1. Si0.5Ge0.5(100)-2×1 with one Cl saturating the dangling bond of each dimer atom, etch step (*Si)SiCl3 → *SiCl + SiCl2(g) (SiCl2 leaving; once the site has reacted with 2 HCl), at the Si that starts bonded to Cl at 2.04, Cl at 2.04, Cl at 2.04 and Si at 2.38 Å, whose 2.04 Å bond breaks, whose 2.38 Å bond breaks, 1.22 nm² cell: transition-state theory on r2SCAN+rVV10 (remark: this method missed its lab check on barriers; includes the strain of a crowded layer; one random arrangement of the alloy) log10 of the barrier-crossing rate constant in s⁻¹ at 25 °C -15.1, log10 of the barrier-crossing rate constant in s⁻¹ at 250 °C -2.9, log10 of the barrier-crossing rate constant in s⁻¹ at 600 °C 3.5
2. amorphous multicomponent oxide with In, Ga and Zn cations in a mole ratio of 3:2:1, O atom (bonded to 3 In and 1 Ga at 1.89 to 2.50 Å), defect-free, quenched sample 6: LAK on r2SCAN geometries (remark: such values missed their lab check; a learned potential made the glass; the sign means little, as η is near 1) electric quadrupole coupling constant C_Q of the O-17 nucleus 2.66 MHz
3. pristine Mo(110), band of the antisymmetric deformation of CH3 bonded to C (the lower in wavenumber of 2 such; one mode per cell) at the reacting site after the step ZnEt2 → ZnEt* + Et*, 1.1 nm² cell: DFT (PBEsol) (remark: such values missed their lab check in r2SCAN+rVV10; the product may have lower forms) harmonic frequency 1252 cm^-1
4. amorphous multicomponent oxide with In, Ga and Zn cations in a mole ratio of 1:3:6, O atom (bonded to 1 Ga and 3 Zn; 3.06 Å from the defect) at interstitial H (charge +1; as a hydroxyl; nearest metals Zn at 2.2 Å, Zn at 2.4 Å, Ga at 2.4 Å, In at 2.7 Å and Zn at 2.8 Å): HSE06 on r2SCAN geometries (remark: such values missed their lab check; a learned potential made the glass) electric quadrupole coupling constant C_Q of the O-17 nucleus 3.90 MHz